Calculations on Co6O7(OH)5 (space group P21/m, monoclinic) with DFT-r2SCAN yield an enthalpy of formation of -1.23 eV per atom.
With DFT-HSE06, we obtain for Y3IrO6 (space group P21/c, monoclinic) a V/N of 12.6 Å³/atom.